According to PBEsol, zinc- and titanium-codoped wurtzite Al0.75Sc0.25N, with 8.33% and 8.33% of cation sites occupied, respectively (0 GPa, Al28Sc12Ti4Zn4N48 quasirandom supercell, single configuration) (remark: the same calculation in HSE06 missed its lab check) has a computed bandgap energy (counting any defect levels) of 1.72 eV. According to HSE06 on r2SCAN+rVV10 geometries, perovskite SrTiO3 with 1 Ce for Ti in 8 formula units (stress-free, space group R3) (remark: not checked against measurements) has a computed bandgap energy of 4.00 eV. At the r²SCAN level, Ca-doped tetragonal (P42/nmc) HfO2 with Ca on 3.12% of cation sites and compensating vacancies on 1.56% of O sites (film constrained in plane to the (001) net of the polar phase, biaxially strained by -2%, own lowest-energy orientation, alloy modeled by one Hf31CaO63 SQS) (remark: not checked against measurements) shows a computed bandgap energy (counting any defect levels) of 4.69 eV. According to LDA, Ga-doped rocksalt AlN with 66.7% of the cation sites substituted (0 GPa, Ga32Al16N48 quasirandom supercell, single configuration) (remark: the same calculation in HSE06 missed its lab check) has a computed bandgap energy (counting any defect levels) of 1.45 eV. At the HSE06 on r2SCAN+rVV10 geometries level, sphalerite-type GaN with Zn and Si occupying 12.5% and 12.5% of the cation sublattice, respectively (0 GPa, Ga36Zn6Si6N48 quasirandom supercell, single configuration) (remark: this method missed its lab check) shows a computed bandgap energy (counting any defect levels) of 2.85 eV. At the PBEsol level, polar orthorhombic (Pca21) HfO2 with Er on 6.25% of the cation sites and compensating vacancies on 1.56% of the O sites ((001) film at +2% biaxial strain, one quasi-random Hf30Er2O63 cell) (remark: not checked against measurements; 4f levels left out) shows a computed bandgap energy (counting any defect levels) of 3.43 eV. At the HSE06 on r2SCAN+rVV10 geometries level, Pca2₁ HfO2 with 12.5% Al on cation sites, compensated by vacancies on 3.12% of O sites ((001) film, in-plane biaxial strain -2%, a single quasi-random Hf28Al4O62 configuration) (remark: not checked against measurements; a more distorted form of the stress-free polar phase is lower) shows a computed bandgap energy (counting any defect levels) of 5.44 eV. According to HSE06 on r2SCAN+rVV10 geometries, Hf0.5Zr0.5O2 (Pca2₁) (film constrained in plane to the (111) net of the polar phase, biaxially strained by -3%, own lowest-energy orientation, alloy modeled by one Hf16Zr16O64 SQS) (remark: not checked against measurements) has a computed bandgap energy of 5.72 eV. At the HSE06 on r2SCAN+rVV10 geometries level, monoclinic (P21/c) HfO2 with Si on 6.25% of the cation sites (clamped to the polar phase's (001) plane at -2% biaxial strain, in its own lowest orientation, one quasi-random Hf30Si2O64 cell) (remark: not checked against measurements) shows a computed bandgap energy (counting any defect levels) of 5.45 eV. At the HSE06 on r2SCAN+rVV10 geometries level, wurtzite Al0.67Sc0.33N containing 8.33 at.% boron relative to total cations ((0001) film, in-plane biaxial strain -1%, a single quasi-random Al28Sc16B4N48 configuration) (remark: this method missed its lab check) shows a computed bandgap energy (counting any defect levels) of 3.73 eV. According to HSE06 on r2SCAN+rVV10 geometries, zinc blende Al0.75Sc0.25N with P on 8.33% of the anion sites (0 GPa, Al36Sc12P4N44 quasirandom supercell, single configuration) (remark: this method missed its lab check) has a computed bandgap energy (counting any defect levels) of 2.68 eV. According to HSE06, Pca2₁ ZrO2 with 18.8% Dy on cation sites, compensated by vacancies on 4.69% of O sites (0 GPa, Zr26Dy6O61 quasirandom supercell, single configuration) (remark: not checked against measurements; the polar phase is strongly distorted; a more distorted form of the stress-free polar phase is lower; 4f levels left out) has a computed bandgap energy (counting any defect levels) of 5.02 eV.